DFT results

formula  system  functional  remark  result
HBr adsorbed on amorphous SiO2 with 4.1 Si-CH3 per nm²  coverage 0.69 per nm², intact  r2SCAN+rVV10  one small patch, and a learned potential made the glass  deformation energy of the surface 0.02 eV; deformation energy of the adsorbate 0.00 eV; interaction energy of the deformed adsorbate and surface -0.39 eV; nonlocal dispersion term of the adsorption energy -0.16 eV; zero-point energy change on adsorption 0.04 eV; highest harmonic wavenumber of the adsorbate 2436 cm-1
HCOOH on an unpassivated Ge(100) wafer surface, p(2×2) with buckled dimers  associative (non-dissociative) adsorption at 0.78 nm⁻²  r2SCAN+rVV10  -  deformation energy of the surface 0.13 eV; deformation energy of the adsorbate 0.34 eV; interaction energy of the deformed adsorbate and surface -1.36 eV; nonlocal dispersion term of the adsorption energy -0.20 eV; zero-point energy change on adsorption 0.02 eV; highest harmonic wavenumber of the adsorbate 2997 cm-1
Hf(NEtMe)4 adsorbed on bare Ir(111)  associative (non-dissociative) adsorption at 0.63 nm⁻²  r2SCAN+rVV10  -  deformation energy of the surface 0.41 eV; deformation energy of the adsorbate 3.43 eV; interaction energy of the deformed adsorbate and surface -7.59 eV; nonlocal dispersion term of the adsorption energy -1.73 eV
AsH$_3$ adsorbed on the clean Cu(111) surface  associative (non-dissociative) adsorption at 1.14 nm⁻²  r2SCAN+rVV10  -  deformation energy of the surface 0.03 eV; deformation energy of the adsorbate 0.05 eV; interaction energy of the deformed adsorbate and surface -0.82 eV; nonlocal dispersion term of the adsorption energy -0.23 eV; zero-point energy change on adsorption 0.05 eV; highest harmonic wavenumber of the adsorbate 2206 cm-1
dicobalt hexacarbonyl tert-butylacetylene adsorbed on hydroxylated α-Al2O3(0001), with 15.3 bridging OH per nm²  associative (non-dissociative) adsorption at 0.73 nm⁻²  r2SCAN+rVV10  -  deformation energy of the surface 0.04 eV; deformation energy of the adsorbate 0.05 eV; interaction energy of the deformed adsorbate and surface -1.12 eV; nonlocal dispersion term of the adsorption energy -0.69 eV
SiH3(NMe2) adsorbed on β-Si3N4(0001) with 6.0 NH2 and 6.0 NH per nm²  associative (non-dissociative) adsorption at 0.67 nm⁻²  r2SCAN+rVV10  -  deformation energy of the surface 0.01 eV; deformation energy of the adsorbate 0.00 eV; interaction energy of the deformed adsorbate and surface -0.41 eV; nonlocal dispersion term of the adsorption energy -0.23 eV
Si(100)-(2×1) with one Cl on each dimer atom and adsorbed SiF$_2$  associative (non-dissociative) adsorption at 0.85 nm⁻²  r2SCAN+rVV10  at best metastable, as a reacted form is lower in r2SCAN+rVV10  deformation energy of the surface 0.00 eV; deformation energy of the adsorbate 0.00 eV; interaction energy of the deformed adsorbate and surface -0.21 eV; nonlocal dispersion term of the adsorption energy -0.12 eV; zero-point energy change on adsorption 0.02 eV; highest harmonic wavenumber of the adsorbate 848 cm-1
F$_2$ on the bare (101) surface of anatase TiO$_2$  associative (non-dissociative) adsorption at 0.86 nm⁻²  r2SCAN+rVV10  at best metastable, as a reacted form is lower in r2SCAN+rVV10  deformation energy of the surface 0.02 eV; deformation energy of the adsorbate 0.03 eV; interaction energy of the deformed adsorbate and surface -0.35 eV; nonlocal dispersion term of the adsorption energy -0.11 eV; zero-point energy change on adsorption 0.02 eV; highest harmonic wavenumber of the adsorbate 783 cm-1
MeNH2 adsorbed on hydroxylated monoclinic HfO2(-111), with 2.3 terminal OH and 2.3 bridging OH per nm²  associative (non-dissociative) adsorption at 0.76 nm⁻²  r2SCAN+rVV10  -  deformation energy of the surface 0.23 eV; deformation energy of the adsorbate 0.02 eV; interaction energy of the deformed adsorbate and surface -1.84 eV; nonlocal dispersion term of the adsorption energy -0.24 eV
iPrOH adsorbed on 4H-SiC(0001), with one OH on each top Si atom  associative (non-dissociative) adsorption at 1.02 nm⁻²  r2SCAN+rVV10  an idealized termination  deformation energy of the surface 0.27 eV; deformation energy of the adsorbate 0.01 eV; interaction energy of the deformed adsorbate and surface -0.88 eV; nonlocal dispersion term of the adsorption energy -0.24 eV
trifluoroacetylacetone (enol) adsorbed on bare RuAl(110)  associative (non-dissociative) adsorption at 1.00 nm⁻²  r2SCAN+rVV10  -  deformation energy of the surface 0.41 eV; deformation energy of the adsorbate 2.58 eV; interaction energy of the deformed adsorbate and surface -5.07 eV; nonlocal dispersion term of the adsorption energy -0.69 eV
CO on O-capped TiN(111), one full O layer on the next layer's N sites  associative (non-dissociative) adsorption at 1.08 nm⁻²  r2SCAN+rVV10  an idealized termination  deformation energy of the surface 0.00 eV; deformation energy of the adsorbate 0.00 eV; interaction energy of the deformed adsorbate and surface -0.13 eV; nonlocal dispersion term of the adsorption energy -0.10 eV; zero-point energy change on adsorption 0.01 eV; highest harmonic wavenumber of the adsorbate 2189 cm-1
Si$_{0.5}$Ge$_{0.5}$(100)-(2×1) with H-capped dimers (one H per dimer atom) and adsorbed O$_3$  associative (non-dissociative) adsorption at 0.82 nm⁻²  r2SCAN+rVV10  one random arrangement of the alloy; at best metastable, as a reacted form is lower in r2SCAN+rVV10; a bond of the surface opens  deformation energy of the surface 2.11 eV; deformation energy of the adsorbate 2.06 eV; interaction energy of the deformed adsorbate and surface -7.29 eV; nonlocal dispersion term of the adsorption energy -0.16 eV; zero-point energy change on adsorption 0.04 eV; highest harmonic wavenumber of the adsorbate 908 cm-1
Si(nPr)(OMe)3 adsorbed on Ru(0001), with a quarter layer of O in hcp hollows (2×2)  coverage 0.57 per nm², intact  r2SCAN+rVV10  -  deformation energy of the surface 0.15 eV; deformation energy of the adsorbate 0.27 eV; interaction energy of the deformed adsorbate and surface -2.09 eV; nonlocal dispersion term of the adsorption energy -0.94 eV
acetic acid adsorbed on hydroxylated wurtzite ZnO(0001), with 5.6 bridging OH per nm²  associative (non-dissociative) adsorption at 0.92 nm⁻²  r2SCAN+rVV10  the slab has an unscreened polarization field; at best metastable, as a reacted form is lower in r2SCAN+rVV10; a bond of the surface opens  deformation energy of the surface 1.87 eV; deformation energy of the adsorbate 2.64 eV; interaction energy of the deformed adsorbate and surface -5.83 eV; nonlocal dispersion term of the adsorption energy -0.27 eV
InCl$_3$ adsorbed at the bare (110) facet of NiAl  associative (non-dissociative) adsorption at 1.08 nm⁻²  r2SCAN+rVV10  -  deformation energy of the surface 0.24 eV; deformation energy of the adsorbate 1.98 eV; interaction energy of the deformed adsorbate and surface -4.80 eV; nonlocal dispersion term of the adsorption energy -0.45 eV; zero-point energy change on adsorption 0.01 eV; highest harmonic wavenumber of the adsorbate 373 cm-1